Calculated properties

r2SCAN predicts that a (001)-oriented surface of BaRhIn2 intermetallic in Cmcm, orthorhombic (film thickness 16.0 Å) has an electronic DOS in a window of about ±0.2 eV centered on the Fermi energy of 0.573 states/eV per atom.
PET-OMat-S (machine-learned potential) predicts that a (010)-oriented surface of dimanganese boride (Mn2B) in Fddd, orthorhombic (film thickness 5.3 Å) has a surface energy γ of 2.96 J m⁻².